{"formula": "amorphous InGaZnO4 of low density (5.53 g/cm³)", "case": "O atom (bonded to 1 Ga and 3 Zn; 2.80 Å from the defect) at an O vacancy holding one H (charge -1; as H on metal; the missing O was bonded to 1 In, 1 Ga and 1 Zn; nearest metals Ga at 1.8 Å, Zn at 1.9 Å, In at 2.6 Å, Ga at 2.8 Å and Ga at 3.4 Å)", "xc": "HSE06 on r2SCAN geometries", "remark": "such values missed their lab check; a learned potential made the glass; metals trap two of the electrons, and in HSE06 such forms are almost never as stable as charge +1", "¹⁷O C_Q [MHz]": -2.31}